First-principles data

Compound	System	Theory	Remark	Result
amorphous In-Ga-Zn-O (In:Ga:Zn = 1:1:2)	O atom (bonded to 1 Ga and 2 Zn; 2.89 Å from the defect) at interstitial H (charge +1; as a hydroxyl; nearest metals Ga at 2.4 Å, Zn at 2.5 Å, Ga at 3.2 Å, In at 3.3 Å and In at 3.6 Å)	r²SCAN	such values missed their lab check; a learned potential made the glass	oxygen-17 quadrupolar coupling C_Q 4.72 MHz; electric-field-gradient (EFG) asymmetry η 0.48
amorphous In-Ga-Zn oxide (In:Ga:Zn = 3:1:2)	O atom (bonded to 1 In and 2 Ga; 3.09 Å from the defect) at interstitial H (charge -1; as H on metal; nearest metals In at 1.7 Å, In at 3.1 Å, In at 3.3 Å, Ga at 3.6 Å and Zn at 3.7 Å)	LAK on r2SCAN geometries	such values missed their lab check; a learned potential made the glass; usually not the lowest form at this charge	oxygen-17 quadrupolar coupling C_Q 4.80 MHz
amorphous InGaZnO<sub>4</sub>	O atom (bonded to 1 In, 1 Ga and 1 Zn; 2.82 Å from the defect) at interstitial H (charge +1; as a hydroxyl; nearest metals In at 2.5 Å, In at 2.7 Å, In at 2.7 Å, Ga at 2.7 Å and Ga at 2.8 Å)	r²SCAN	such values missed their lab check; a learned potential made the glass	oxygen-17 quadrupolar coupling C_Q 4.36 MHz; electric-field-gradient (EFG) asymmetry η 0.74
amorphous In-Ga-Zn-O (In:Ga:Zn = 3:1:1)	O atom (bonded to 1 In, 1 Ga and 1 Zn; 2.92 Å from the defect) at an O vacancy (charge +2; the missing O was bonded to 2 In and 2 Zn; nearest metals Zn at 2.2 Å, Zn at 2.7 Å, In at 2.9 Å, Ga at 3.1 Å and Ga at 3.1 Å)	r²SCAN	such values missed their lab check; a learned potential made the glass	oxygen-17 quadrupolar coupling C_Q 5.94 MHz; electric-field-gradient (EFG) asymmetry η 0.48
amorphous Ga<sub>2</sub>O<sub>3</sub>	O atom (bonded to 3 Ga; 2.43 Å from the defect) at an O vacancy holding one H (charge +1; as H on metal; the missing O was bonded to 4 Ga; nearest metals Ga at 1.8 Å, Ga at 2.1 Å, Ga at 2.2 Å, Ga at 2.3 Å and Ga at 3.4 Å)	r²SCAN	such values missed their lab check; a learned potential made the glass	oxygen-17 quadrupolar coupling C_Q 5.98 MHz; electric-field-gradient (EFG) asymmetry η 0.44
amorphous In-Ga-Zn-O (In:Ga:Zn = 4:1:1)	O atom (bonded to 2 In and 1 Ga; 3.76 Å from the defect) at interstitial H (charge +1; as a hydroxyl; nearest metals Ga at 2.5 Å, In at 2.5 Å, In at 2.5 Å, Zn at 2.7 Å and In at 3.3 Å)	HSE06 on r2SCAN geometries	such values missed their lab check; a learned potential made the glass	oxygen-17 quadrupolar coupling C_Q 4.86 MHz
a-GaZnO (Ga:Zn = 5:1)	O atom (bonded to 2 Ga and 1 Zn; 3.10 Å from the defect) at an O vacancy (charge +2; the missing O was bonded to 1 Ga and 2 Zn; nearest metals Ga at 2.3 Å, Zn at 2.9 Å, Ga at 2.9 Å, Zn at 2.9 Å and Ga at 3.3 Å)	r²SCAN	such values missed their lab check; a learned potential made the glass	oxygen-17 quadrupolar coupling C_Q 6.71 MHz; electric-field-gradient (EFG) asymmetry η 0.54
a-InGaO (In:Ga = 1:1)	O atom (bonded to 2 In and 1 Ga; 2.85 Å from the defect) at an O vacancy (charge +2; the missing O was bonded to 2 In and 1 Ga; nearest metals In at 2.2 Å, In at 2.4 Å, Ga at 2.8 Å, Ga at 3.1 Å and Ga at 3.4 Å)	LAK on r2SCAN geometries	such values missed their lab check; a learned potential made the glass; includes a lasting rearrangement of the glass	oxygen-17 quadrupolar coupling C_Q 3.79 MHz